[HSE] Ge2ZrF8 (C2/m), +1% uniaxial strain along [010]: calculated band gap = 5.58 eV
[r²SCAN] D03 AlCu3, (110)-plane biaxial strain: +1.5%: calculated band gap = 0.00 eV
[HSE] TiHgK2Se4 (I-42m): calculated band gap = 2.51 eV
[r²SCAN] Pd6FeMn2 (Fmmm), strained +3% in shear between [100] and [010] (remark: not the ground state): calculated band gap = 0.00 eV